Simulation summary

## cation-codoped polar orthorhombic ZrO₂ containing La (12.5% of cation sites) and Ta (12.5% of cation sites), cell and ions relaxed to zero stress, single Zr₂₄La₄Ta₄O₆₄ SQS cell
r2SCAN+rVV10 results
remark: the polar phase is strongly distorted
density: 6.559 g/cm³
effective polar phonon frequency: 233 cm-1